Computed values

With HSE06+D3(BJ), we obtain for C6F8O4 (P-1) (remark: without LO-TO splitting) a highest zone-center phonon frequency of 1863 cm⁻¹. Calculations on AlIn₃P₂Sb₂ (Amm2) with PET-OMAD-S (machine-learned potential) (remark: without LO-TO splitting) yield a highest zone-center phonon frequency of 357 cm⁻¹. With PBEsol, we obtain for LaPtGe2Si (I4mm) (remark: without LO-TO splitting) a highest zone-center phonon frequency of 371 cm⁻¹. With MACE-MPA-0 (machine-learned potential), we obtain for Pd₂BaSi (Pmmn) (remark: without LO-TO splitting) a highest zone-center phonon frequency of 292 cm⁻¹. Calculations on CsPb2F5 (I4/mmm) with r2SCAN+rVV10 (remark: without LO-TO splitting) yield a highest zone-center phonon frequency of 317 cm⁻¹. Calculations on La2Pd4Al3Si (P-4m2) with PBEsol (remark: without LO-TO splitting) yield a highest zone-center phonon frequency of 303 cm⁻¹. With HSE06+D3, we obtain for C₄H₁₂Br₄FeP (F4̄3m) (-1% equibiaxial strain in (001)) (remark: without LO-TO splitting) a highest zone-center phonon frequency of 3154 cm⁻¹. With MACE-MPA-0 (machine-learned potential), we obtain for Ga₄InPSb₄ (I4̄) (remark: without LO-TO splitting) a highest zone-center phonon frequency of 322 cm⁻¹. Calculations on tetrataenite (NiFe) (at 8 gigapascals) with PBEsol (remark: without LO-TO splitting) yield a highest zone-center phonon frequency of 321 cm⁻¹. Calculations on PbMnSr (P4/nmm) with SevenNet-0 (machine-learned potential) (remark: not the ground state; without LO-TO splitting) yield a highest zone-center phonon frequency of 132 cm⁻¹. Calculations on Ti₂CSb (P6₃/mmc) with PBEsol (remark: without LO-TO splitting) yield a highest zone-center phonon frequency of 612 cm⁻¹. Calculations on Ge₃Si (P2₁/m) with Tersoff (force field) (remark: without LO-TO splitting) yield a highest zone-center phonon frequency of 494 cm⁻¹.